Simulation summary

## wurtzite AlN alloyed with B at 8.33% of the cation sites, (0001) film at -3% biaxial strain, one quasi-random Al44B4N48 cell
r2SCAN meta-GGA results
remark: the same calculation in r2SCAN+rVV10 missed its lab check
basal-plane high-frequency permittivity ε∞,11, 3 ∥ c: 4.18
high-frequency relative permittivity ε∞ along c: 4.47

## wurtzite AlN alloyed with In at 33.3% of the cation sites, (0001) film at +1% biaxial strain, one quasi-random Al32In16N48 cell
DFT-LDA results
remark: the same calculation in r2SCAN+rVV10 missed its lab check
basal-plane high-frequency permittivity ε∞,11, 3 ∥ c: 5.38
high-frequency relative permittivity ε∞ along c: 5.60